Computed values

| Compound | System | Theory | Remark | Activation energy for reaction out of the adsorbed state from the Arrhenius equation at 400 °C [eV] | log10 of the prefactor of the reaction from the adsorbed state in s⁻¹ at 400 °C | log10 of the surface reaction rate constant relative to the adsorbed state, k in s⁻¹, T = 400 °C | log10(k_rev/s⁻¹) at 400 °C | log10 of the reaction probability per surface collision at 400 °C |
|---|---|---|---|---|---|---|---|---|
| aminated monoclinic HfO2(001), with 3.8 bridging NH2 and 3.8 bridging OH per nm² | reaction N-H* + MoO2Cl2 → N-MoO2Cl* + HCl at a full inhibitor layer of aniline (bound by aniline + NH2* → C6H6N* + NH3; 3.8 per nm²), less one molecule per cell,, 1.06 nm² cell, gas at 10 Pa | transition-state theory on r²SCAN+rVV10 | not checked against measurements; an unconfirmed saddle; the slab has a lower form; with estimated vibrations | 0.90 | 13.2 | 6.5 | 9.2 | -0.6 |